Computed values

Crystal, Space group, Case, Method, Remark, Lattice thermal conductivity at room temperature with defect scattering from the mass difference only [W/(m·K)]
4H-SiC, P63mc, "Be on Si's site, 4H polytype, hexagonal (h) Si site, charge -2, no free-carrier scattering, 1e20 defects/cm³, averaged over directions", r²SCAN + T-matrix and Boltzmann transport, this method missed its lab check on dopants that give free carriers; the change in the bonds probably reaches beyond the atoms calculated, 365